DFT results

1. (100) RuPdGe2 surface (space group P21), thickness t = 4.8 Å: r2SCAN meta-GGA ionization potential 4.73 eV
2. HfSnSiGeO8 (space group I-4): HSE06@PBE calculated band gap 4.52 eV